First-principles data

monoclinic HfO2 (space group P21/c), C on O's site next to W on Hf's site, charge -2, at a 4-fold site of O, C1 symmetry
functional: RPBE at r²SCAN's lattice
length of the defect's C-W bond: 1.999 Å

c-diindium trioxide, substitutional tungsten on the indium site paired with substitutional carbon on the oxygen site, charge state +1, C1 symmetry
functional: PBEsol at r²SCAN's lattice
length of the defect's C-W bond: 1.845 Å